Simulation summary

Q: What does PET-OMat-S (machine-learned potential) give for ordered CuMnAs0.5Sb0.5 (space group P4mm, tetragonal)?
A: The bulk modulus is 65 GPa.

Q: What does PET-OMat-S (machine-learned potential) give for In2Ga5As2Sb5 (space group Cm) (+0.5% biaxial strain in the (100) plane)?
A: The volume is 30 Å³/atom.